Computed values

When the recoil ejection of O from the surface of initially bare TiN(100), then modified (N replaced by O: 2.8 per nm²) (single trajectory, O bonded to 5 Ti atoms of the slab and 0.14 Å lower than the highest atom, given 9.485 eV of kinetic energy along the outward normal, 0.71 nm² supercell, T = 0 K) is calculated with r2SCAN molecular dynamics, the height of the O atom above its initial position at 5.09 fs is 0.54 Å, the height of the O atom above its initial position at 10.43 fs is 1.08 Å, the height of the O atom above its initial position at 15.27 fs is 1.52 Å, the height of the O atom above its initial position at 21.95 fs is 2.05 Å, the height of the O atom above its initial position at 30.11 fs is 2.58 Å and the height of the O atom above its initial position at 38.32 fs is 3.02 Å.
We ran rev-vdW-DF2 on the reaction ZnCl2* → ZnCl* + Cl* on Ir(111) (remark: this method missed its lab check) and found that its reaction barrier measured from the adsorbed reactant is 0.14 eV and its ETS − E(gas-phase reactant) is -1.61 eV.
We ran r2SCAN on an O atom (bonded to 4 In; 3.52 Å from the defect) at an O vacancy holding two H (charge +2; as one H on metal and a hydroxyl; the missing O was bonded to 4 In; nearest metals In at 2.1 Å, In at 2.2 Å, In at 2.3 Å, In at 2.3 Å and In at 3.4 Å) in amorphous 10:1:1 indium-gallium-zinc oxide (remark: not checked against measurements; a learned potential made the glass; without the cell's charged background, about 0.2 eV higher per unit of positive charge; with the core hole its sign may differ) and found that its initial-state contribution to the O 1s binding energy shift from the average over O atoms in the defect-free film is 0.15 eV and its initial-state ΔBE(O 1s) vs. the same atom without the defect is 0.11 eV.
When the dissociation of [Al(OH)(H2O)5]²⁺ into [Al(OH)2(H2O)3]⁺, H2O and H⁺ in water is calculated with DLPNO-CCSD(T)/CBS//B3LYP-D4 plus ωB97M-V/SMD solvation with no outer waters and a literature proton hydration energy (remark: the same calculation in ωB97M-V/SMD missed its lab check; the method's mean absolute error on like measurements is 4.4 log units), the pKa (25 °C) is 0.3.
We ran rev-vdW-DF2 on monolayer WSe2 on bilayer MoSe2 in the AbA CaC AbA stacking configuration (stacking sequence read from the bottom up, capital letters denote anions, lattice-matched by strain) (remark: not checked against measurements) and found that its VBM relative to the vacuum level above is -5.238 eV and its E_CBM − E_vac (top side) is -4.201 eV.
When HfPtGa in P-62c (at the r2SCAN equilibrium geometry) is calculated with LAK + Boltzmann transport with a constant mean free path (remark: not checked against measurements), the transverse Lorentz-force magnetoresistance Δρ/ρ (mean over three axes, B × MFP = 100 T nm) is 1.9 %, the transverse Lorentz-force magnetoresistance Δρ/ρ (mean over three axes, B × MFP = 1000 T nm) is 62 %, the orbital contribution to the longitudinal magnetoresistance at Bλ = 100 T nm, averaged over x, y and z is 0.75 % and the orbital contribution to the longitudinal magnetoresistance at Bλ = 1000 T nm, averaged over x, y and z is 21 %.
We ran r2SCAN+rVV10 on a slab model of the orthorhombic Pca21 ZrO2 (110) surface (free-standing, 12 cation layers) (polar along c, both faces bare) (remark: not checked against measurements) and found that its avg. cation Bader charge, cation layer no. 1 from surface, avg. of both faces is 2.59 e, its avg. cation Bader charge, cation layer no. 2 from surface, avg. of both faces is 2.67 e, its avg. cation Bader charge, cation layer no. 3 from surface, avg. of both faces is 2.68 e, its avg. cation Bader charge, cation layer no. 4 from surface, avg. of both faces is 2.68 e, its avg. cation Bader charge, cation layer no. 5 from surface, avg. of both faces is 2.68 e and its avg. cation Bader charge, cation layer no. 6 from surface, avg. of both faces is 2.68 e.
We ran r2SCAN on an O atom (bonded to 2 In, 1 Ga and 1 Zn; 3.31 Å from the defect) at an O vacancy (charge +2; the missing O was bonded to 1 In, 1 Ga and 2 Zn; nearest metals Ga at 2.4 Å, In at 2.5 Å, Zn at 2.5 Å, Zn at 2.8 Å and Ga at 3.2 Å) in low-density a-InGaZnO4 model with ρ = 5.53 g·cm⁻³ (remark: not checked against measurements; a learned potential made the glass; without the cell's charged background, about 0.2 eV higher per unit of positive charge; with the core hole its sign may differ) and found that its initial-state contribution to the O 1s binding energy shift from the average over O atoms in the defect-free film is 0.32 eV and its initial-state ΔBE(O 1s) vs. the same atom without the defect is 0.08 eV.